Mg₂Pd (P6₂22) (on the lattice of Mg2Ni) was studied in PBEsol, where its electronic density of states near the Fermi level (within about 0.4 eV) equals 0.355 states/eV per atom.

Within PBE, HfZr₅N₆ (P6̄m2) (+0.75% shear strain between [0001] and [1-100]) is found to have an electronic density of states near the Fermi level (within about 0.4 eV) of 0.263 states/eV per atom.

Hf₂VN₃ (Immm) (no spin) was studied in r2SCAN, where its electronic density of states near the Fermi level (within about 0.4 eV) equals 0.504 states/eV per atom.

TaNbB₂ (Cc) was studied in PBE, where its electronic density of states near the Fermi level (within about 0.4 eV) equals 0.218 states/eV per atom.